compound  case  functional  remark  charge state stable throughout the band gap of amorphous InGa₃Zn₂O₈ [e]
hydrogen interstitial close to the amorphous HfO₂/amorphous InGa₃Zn₂O₈ interface  site in a-InGa₃Zn₂O₈ at 1.4 Å from interface no. 1, bound to 1 O in the +1 state and to 1 In plus 1 Zn in the -1 state  HISS  one site in one model; shallow levels aren't counted  1
V_O with added Cl near the a-Al₂O₃/a-InGa₃Zn₂O₈ interface  z = 0.3 Å into amorphous InGa₃Zn₂O₈, with z = 0 at interface 1  HISS  one site in one model; shallow levels aren't counted  1